First-principles data

La2RhN3 (space group Immm); DFT-r2SCAN; Drude plasma frequency: 3.8 eV; Fermi-surface rms of the electron group velocity: 0.46 ×10⁶ m/s; D(E_F) including both spins: 0.39 per eV per atom; λ: 0.25; transport e-ph coupling strength (λ_tr): 0.30; phonon energy at which the cumulative transport electron-phonon coupling reaches half its total: 30 meV
monoclinic HfLaF7 (space group P21); DFT-r2SCAN; clamped-ion dielectric permittivity ε(∞): 2.19; ionic dielectric constant: 5.50; real part of the refractive index: 1.48; n_max − n_min: 0.009; reflectivity below the band gap: 0.037; electronic dipole polarizability: 10.5 Å³ per formula unit
monoclinic HgNO4H (space group P21/c), mobile holes (h⁺); r2SCAN + SOC (remark: The holes are so heavy that they may hop rather than move in bands, which the calculation assumes); thermoelectric power at 600 K and a carrier density of 1e+18 cm⁻³: 836 μV/K; thermoelectric power at 600 K and a carrier density of 1e+19 cm⁻³: 638 μV/K; thermoelectric power at 600 K and a carrier density of 1e+20 cm⁻³: 439 μV/K; thermoelectric power at 600 K and a carrier density of 1e+21 cm⁻³: 243 μV/K
BaAg2Hg2O4 (space group P4/nbm), holes; HSE06 + SOC; thermoelectric power at 900 K and a carrier density of 1e+18 cm⁻³: 708 μV/K; thermoelectric power at 900 K and a carrier density of 1e+19 cm⁻³: 510 μV/K; thermoelectric power at 900 K and a carrier density of 1e+20 cm⁻³: 315 μV/K; thermoelectric power at 900 K and a carrier density of 1e+21 cm⁻³: 142 μV/K